PuPtZn (No. 74) was studied in DFT (PBE), where its magnetic moment equals 0.0 Bohr magnetons per atom.